Simulation summary

With PBEsol, we obtain for the neutral V$_\text{Ta}$ defect in MoTaW$_{2}$ (F$\bar{4}$3m, #216) (32-site supercell, all Δμ = 0 relative to the elemental phases) a formation energy of 4.6 eV.